DFT results

EAM (force field) run on Al in Fm-3m finished: Debye characteristic temperature from elastic data = 451.0 K [observed: Debye temperature 428 K (fcc)]
GGA-PBEsol run on CoZrO3 in R-3 finished: magnetization M = 0.60 Bohr magnetons per atom
GGA-PBEsol run on Sc6Se5 in C2/m finished: cell volume per atom = 20.6 Å^3/atom
DFT-LDA run on C6H18Cr2N12 in R-3, at 4 GPa finished: highest spin moment of any atom = 2.897 μB
vdW-DF2 run on ZrIr2Si in Cmcm, -0.75% (010) biaxial strain finished: density of states N(E) averaged over approximately EF ± 0.2 eV = 0.572 states/eV per atom
HSE12s run on CsCuAs in C2/m finished: calculated band-gap energy = 0.00 eV
r²SCAN run on Ba2PdSe in R-3m finished: average electron effective mass = 0.32 m_0
r²SCAN run on Nb5Ni in Cmmm, +1% [001] uniaxial strain finished: cell length a = 4.556 Å, unit cell dimension b = 13.26 Å, c-axis lattice parameter = 3.332 Å, ρ = 8.632 g/cm³, mean nearest-neighbour (NN) spacing = 2.724 Å, minimum first-shell coordination distance d_min of Nb = 2.723 Å
r²SCAN run on NbMoIr6 in P-6m2 finished: E_f = -0.53 eV atom⁻¹
r²SCAN run on Ge2Bi2Se5, freestanding sheet (remark: doubtful) finished: harmonic average of the effective mass of holes over crystal directions = 1.026 m_0
MS-B86bl run on 6H-SiC in P63mc, started as P63mc (form 1) finished: relative energy E_rel (reference: R3m structure) = -0.32 meV atom⁻¹
PET-OMat-S (machine-learned potential) run on Y2CoMnCSi2 in Cm finished: E_f = -0.72 eV atom⁻¹
r²SCAN run on Pd5Cu in P4/mmm finished: ρ = 11.43 g/cm³, mean nearest-neighbour (NN) spacing = 2.681 Å, cell length a = 2.745 Å, c-axis lattice parameter = 11.49 Å, mean distance d_avg of the 12 nearest atoms from the Pd site = 2.748 Å
r²SCAN run on NiPt3Si8 in Pm-3m, +2.4% biaxial strain parallel to (110), zero out-of-plane strain finished: mean nearest-neighbour (NN) spacing = 2.443 Å, minimum first-shell coordination distance d_min of Ni = 2.416 Å, largest Ni–ligand distance in the first coordination shell = 2.418 Å
r²SCAN+D3(BJ) run on COTe in R3m, at 0.5 GPa finished: average electron effective mass = 0.98 m_0
MACE-MPA-0 (machine-learned potential) run on SrB2PbSe6 in R-3 (remark: without LO-TO splitting) finished: highest Γ-point phonon frequency = 609 1/cm
GGA-PBEsol run on Co2PdGeSi2 in P4/mmm, at 6 GPa finished: R(589 nm) = 51.51 %, refractive index at a wavelength of 589 nm = 2.471, k at 589 nm = 2.887, refractive index at a wavelength of 193 nm = 2.353, k at 193 nm = 2.989
PBE0 run on tetragonal calcium titanium trioxide in I4/mcm, +2.4% [100] uniaxial strain finished: calculated minimum direct band gap = 4.510 eV [observed: unstrained CaTiO3 (orthorhombic perovskite, Pnma): smallest direct gap 3.5 eV (Gamma-Gamma, approximate)]
SevenNet-0 (machine-learned potential) run on ZrTi4N5 in I4/mmm finished: wavenumber of the lowest-lying optical phonon at the Brillouin zone centre (negative if imaginary) = 100.7 1/cm
optPBE-vdW run on NbWMoSe6 in Cm (remark: doubtful: it includes the strain energy of another functional's geometry) finished: E_f = -0.67 eV atom⁻¹
r²SCAN run on HfCoGe in Pnma, +1% [010] uniaxial strain finished: cell volume per atom = 14.9 Å^3/atom
r²SCAN+SOC run on MoCr3Al2C2 in P3m1 finished: calculated band-gap energy = 0.00 eV
rev-vdW-DF2 run on VB2F8 in C2/m finished: magnetization M = 0.27 Bohr magnetons per atom
SCAN run on Cu4Al2InBS8 in C2, -0.5% biaxial strain in the (001) plane finished: harmonic average of the effective mass of holes over crystal directions = 0.926 m_0
GGA-PBEsol run on SrPbTeO6 in P312 finished: compression modulus = 86 GPa
GGA-PBEsol run on Cr3Pt12Al in P4/mmm finished: density of states N(E) averaged over approximately EF ± 0.4 eV = 0.970 states/eV per atom, near-EF spin polarization = 52.17 %, highest spin moment of any atom = 2.680 μB
OFR2 run on V4AuAlC2 in P-6m2 finished: density of states N(E) averaged over approximately EF ± 0.2 eV = 0.512 states/eV per atom
r²SCAN+D3(BJ)-ATM run on C9H6FNO3Te in P-1 (remark: doubtful) finished: harmonic average of the effective mass of holes over crystal directions = 2.769 m_0
DFT-LDA run on Co5PdGe3 in Amm2 finished: magnetization M = 0.39 Bohr magnetons per atom
GGA-PBEsol run on Ge6Si5C3 in Cm, at 2 GPa finished: density of states N(E) averaged over approximately EF ± 0.4 eV = 0.097 states/eV per atom
r²SCAN run on TaTi2Se6 in C2/m finished: density of states N(E) averaged over approximately EF ± 0.2 eV = 0.400 states/eV per atom
PET-MAD-S 1.6 (machine-learned potential) run on Pt5CuP in P4/mmm, +0.75% (001) biaxial strain finished: cell volume per atom = 14.9 Å^3/atom